DFT results

Task: estimate the HISS result for the (100) surface of CdHg2Zn2Te5 (I-4m2) (6.7 Å film).
Answer: calculated smallest direct gap 1.983 eV

Q: What does hybrid DFT (HSE06) give for the (100) surface of LiCaBi (Pnma) (15.4 Å film)?
A: The calculated smallest direct gap is 0.869 eV.

Q: What does rVV10 give for Rh2UGe2 (P4/nmm, no. 129) (remark: not the ground state)?
A: The density of states within about 0.2 eV of the Fermi level is 1.488 states/eV per atom, the spin polarisation near the Fermi level is 61.19 % and the largest spin moment on one atom is 2.017 μB.

Task: estimate the DFT-PBEsol result for MoUC2 (001) (Pnma, no. 62) (film 5.5 angstroms in thickness).
Answer: surface energy 3.34 J/m²